First-principles data

| Formula | Case | Functional | Remark | Result |
|---|---|---|---|---|
| reaction H2O2 + Al(NH2)2(NH3)(NHAl(NH2)2(NH3)) → Al(NH2)2(NH3)(OOH) + Al(NH2)3(NH3) in aqueous solution | pure water as a continuum only, non-dissociated solutes at 1 mol/L | ωB97M-V/SMD//B3LYP-D4 | checked against only a few measurements | free-energy change ΔG from reactants to products at 25 °C -46.4 kJ/mol; change in electronic energy on reaction -30.0 kJ/mol |
| reaction SiF3(Ge(GeH3)3) + H2O = SiF3(OH) + GeH(GeH3)3 (aqueous, as written) | pure water as a continuum only, non-dissociated solutes at 1 mol/L | PBE0-D3(BJ)/SMD//B3LYP-D4 | checked against only a few measurements | free-energy change ΔG from reactants to products at 25 °C -74.9 kJ/mol |